monoclinic Ca2IrGaO6 (space group C2/m)
functional: r²SCAN+rVV10
density of states within about 0.2 eV of the Fermi level: 0.375 states/eV per atom
spin polarisation near the Fermi level: -98.36 %
largest spin moment on one atom: 1.113 μB